DFT results

PET-OMAD-S (machine-learned potential) gives AlIn2P3(010) surface in Cc (thickness t = 6.1 Å) a surface formation energy of 0.87 J m-2.